Simulation summary

ωB97M-V//ωB97X-D3(BJ) predicts that the Ru(CO)2⁻ + N2 channel of dissociative attachment to Ru(CO)2(N2) in the gas phase (remark: not checked against measurements) has a 0 K thermochemical limit for the reaction of -0.41 eV.